Simulation summary

| Compound | Symmetry | System | Theory | Remark | Result |
|---|---|---|---|---|---|
| wurtzite AlN with Ca on 16.7% of the cation sites and Hf on 16.7% of the cation sites | - | (0001) film at +3% biaxial strain, one quasi-random Al32Ca8Hf8N48 cell | r2SCAN+rVV10 | - | mean Bader charge of Al 2.48 e; mean Bader charge of Ca 1.44 e; mean Bader charge of Hf 2.32 e; mean Bader charge of N -2.28 e |
| TiN (100) surface, bare before adsorption, with 11.2 × 10¹⁴ F atoms/cm² adsorbed | - | reaction 1/2 F2(g) → F(surface), 0.71 nm² cell | rev-vdW-DF2//r2SCAN+rVV10 | not checked against measurements; the slab may be too thin | mean reaction energy (from zero up to this coverage) -3.99 eV; mean reaction energy (from 8.4 per nm² up to this coverage) -3.79 eV |
| T2-phase Ta5GeB2 | - | r2SCAN structure | DFT-PBEsol | - | mean Fermi velocity 4.59 ×10⁵ m/s |
| the fcc Al(111) / 8 C atoms per nm² / fcc Al(111) junction | - | listed from the bottom up, close-packed rows parallel, the two leads aligned | DFT (r2SCAN) | this method missed its lab check; an idealized interface; the parted faces rebuild | work of separation (at the weakest cut) 2.09 J/m² |
| elementary step TaBr5* + AlI2* → TaBr4* + AlBrI2* on Al-terminated Al3Ta(110) | - | - | r2SCAN+rVV10//rev-vdW-DF2 | this method puts whole depositions too far uphill | reaction energy (each species adsorbed separately) -1.40 eV |
| low-density a-InGaZnO4 (ρ = 5.24 g/cm³) | - | Ga atom (neighbours O at 1.82, 1.84 and 1.87 Å; nearest metal Zn at 2.89 Å; 1.75 Å from the defect) with the most spin in its sphere at an O vacancy holding one H (charge 0; as H on metal; the missing O was bonded to 1 Ga and 2 Zn; nearest metals Ga at 1.7 Å, Zn at 1.8 Å, Zn at 1.8 Å, In at 3.1 Å and Zn at 3.5 Å) | DFT (r2SCAN) | not checked against measurements; a learned potential made the glass; it may ionize in a larger cell; this method's Ga and In couplings were 30 to 70% too small in two measured radicals; the isotropic part lacks core polarization; this form is never the stable one in HSE06 | isotropic ⁶⁹Ga hyperfine coupling 1128 MHz; principal ⁶⁹Ga hyperfine value (smallest in size) 1076 MHz; principal ⁶⁹Ga hyperfine value (middle in size) 1077 MHz; principal ⁶⁹Ga hyperfine value (largest in size) 1231 MHz |
| amorphous multicomponent oxide with In, Ga and Zn cations in a mole ratio of 1:2:1 | - | Ga atom (bonded to 4 O; 2.99 Å from the defect) at an O vacancy holding one H (charge +1; as H on metal; the missing O was bonded to 1 In, 2 Ga and 1 Zn; nearest metals Zn at 1.9 Å, In at 2.0 Å, Ga at 2.4 Å, Ga at 2.9 Å and Ga at 3.2 Å) | DFT (r2SCAN) | such values missed their lab check; a learned potential made the glass; includes a lasting rearrangement of the glass | quadrupole coupling C_Q of ⁷¹Ga 13.1 MHz; field-gradient asymmetry η 0.81 |
| substitutional F at the Ta site 0.8 Å below the Si-terminated TaSi2(10-12) surface | - | F relaxes off the site | rev-vdW-DF2 | metastable, as the impurity lies lower away from the site | height of F above the clean surface's top atoms -0.30 Å; displacement of F from the lattice site 1.66 Å; distance from F to the nearest Si 1.68 Å; Bader charge of F -0.88 e; largest displacement of a host atom 1.02 Å |
| isolated neutral Se–Bi diatomic system | - | lowest electronic state found, classical scattering by the repulsive part of the potential, by centre-of-mass energy | scalar-relativistic PBE0 | not checked against measurements | momentum-transfer cross section (at 100 eV) 5.31 Å²; momentum-transfer cross section (at 300 eV) 3.40 Å²; momentum-transfer cross section (at 1000 eV) 1.94 Å²; momentum-transfer cross section (at 3000 eV) 1.06 Å² |
| the aqueous oxidation of the Ge-H bond of Ge(SiH3)3-H (a cluster model of SiGe) by HO2⁻ | - | 3 further explicit waters, etchant at 1 mol/L, one-step oxidation | r2SCAN-D4/SMD//B3LYP-D4 | this method missed its lab check; ωB97M-V's barriers for Ge and SiGe are far above those from measured etch rates | Gibbs energy barrier at 25 °C (largest rise from the reactants or any minimum reached first) 65.7 kJ/mol; log10 of the Eyring rate per bond in s⁻¹ (25 °C, 1 mol/L of etchant) 1.3 |
| the gas-phase reaction Hf(MeCp)2Me(OMe) → Hf(MeCp)2(OMe) + Me | - | - | PBE0-D3(BJ) | - | Hf-C distance to the leaving ligand in the reactant 2.260 Å; total Wiberg-Mayer bond order to the leaving ligand 0.82; relaxed force constant of the bond that breaks 170 N/m; Bader charge on the leaving ligand in the reactant -0.57 e; electronic dissociation energy to unrelaxed fragments 345 kJ/mol |
| Mo substituting for Ni at the Σ5 (310)[001] symmetric tilt grain boundary in CsCl-type NiAl | - | 1.29 solute atoms per nm² | r2SCAN + Landauer transport | this method missed its lab check on pure metals' clean boundaries; may not be converged | specific resistance added to the clean boundary's 0.282 fΩ m²; specific resistance 0.857 fΩ m²; mean electron reflection probability 46.2 %; Landauer conductance per area 0.5387 ×10¹⁵ S/m² |
| Rh self-diffusion along the coincidence interface of Rh(111) with O-terminated α-quartz SiO2(0001) | - | matched at 13:4 surface cells, rotated by 13.9°, SiO2 strained by -1.5% and -1.5% | DFT (r2SCAN) | this method missed its lab check; an idealized interface | formation energy of the Rh vacancy 0.35 eV |
| gas-phase dissociative ionization e⁻ + AlCl2(NMe2) → AlCl2⁺ + NMe2 + 2 e⁻ | - | - | PBE0-D3(BJ)//ωB97X-D3(BJ) | not checked against measurements | thermochemical threshold energy at 0 K 11.71 eV |
| α-silicon nitride | - | Si-site Zn, on the 6c site with 4 N neighbours at a mean 1.73 Å | DD-RSH-CAM | this charge state isn't settled | distance from the Zn atom to its nearest neighbour, N (charge -4) 1.92 Å; displacement of the Zn atom from the lattice site (charge -4) 0.05 Å |
| monoclinic ZrO2 | P21/c | S on O's site, on the O site with 3 Zr neighbours at a mean 2.09 Å, net spin 0 μB at charge +6 and 1 μB at charge +5, in a metastable form at charge +6 | DD-r2SCAN | it has rearranged away from the named sites; one charge is never the lowest (negative U); an unsure charge correction | transition level above valence band (+6/+5) 2.44 eV; transition level below conduction band (+6/+5) 3.57 eV |
| BH2(ads) → BH(ads) + H(ads) on the Ru(0001) surface | - | - | rev-vdW-DF2 | - | B-H distance in the transition state (breaking bond) 2.13 Å; magnitude of the transition state's imaginary frequency (rigid slab) 282 cm-1; net Bader charge on the adsorbate in the transition state -0.12 e; zero-point correction to the forward barrier -0.08 eV |
| (K, Ta) co-doped Ruddlesden-Popper Sr3Ti2O7 (1 K on Sr sites and 1 Ta on Ti sites per 2 formula units) | - | lowest arrangement found, stress-free, space group Amm2 | HSE06 on r2SCAN+rVV10 geometries | not checked against measurements | computed band gap 3.49 eV |
| scandium-doped wurtzite AlN, 41.7% of cation sites, column-ordered along the c direction | - | stress-free, Al28Sc20N48 cell, uniform polarization reversal through the layered hexagonal structure | r2SCAN+rVV10 | not checked against measurements | switching barrier 73.7 meV per formula unit; energy of the reversed state relative to the start, with the dopants left in place -0.1 meV per formula unit |
| isolated neutral Ni–Ru diatomic system | - | lowest electronic state found, spin-unrestricted | scalar-relativistic r2SCAN | - | net number of unpaired spins (1.5 Å apart) 2; net number of unpaired spins (1.6 Å apart) 4; net number of unpaired spins (1.8 Å apart) 4; net number of unpaired spins (2 Å apart) 4 |
| [In(HPO4)(H2O)5]+ (solvent: water) | - | octahedral, singlet, ligand bound by 1 phosphoryl O, protonated at phosphoryl O; ligand, in any protonation state: phosphate | ωB97M-V/SMD//B3LYP-D4 with no outer waters | - | intrinsic atomic orbital charge on In 1.68 e; intrinsic atomic orbital charge on the HPO4 ligand -1.44 e; mean intrinsic atomic orbital charge per water ligand 0.15 e; intrinsic atomic orbital charge on the most positive H 0.447 e |
| binding of CH2N5⁻ to [Co(CH2N5)(H2O)5]⁺ in water to form [Co(CH2N5)2(H2O)4] and H2O | - | ligand, in any protonation state: 5-aminotetrazolate | LC-ωPBE-D3(BJ)/SMD//B3LYP-D4 with no outer waters | the same calculation in ωB97M-V/SMD missed its lab check; the method's mean absolute error on like measurements is 8.8 log units | log10 of the binding constant at 25 °C 5.5 |
| O vacancy near the SiO2/strained-Si0.75Ge0.25(110) interface, strain set by Si | - | 4.7 Å into the amorphous SiO2 from interface 2, at a site bonded to 2 Si | HISS | one site in one model; shallow levels aren't counted | stable charge across the gap of Si0.75Ge0.25 0.00 e |
| iridium monosilicide (101) surface | Pnma, no. 62 | outer planes as cut: Si/Ir2/Ir2/Si at depths of 0.0/0.2/1.9/2.1 Å, axes: 5.6 × 3.3 × 6.3 Å | RPBE//rev-vdW-DF2 | not checked against measurements | surface energy (at mid-range chemical potentials) 2.51 J/m² |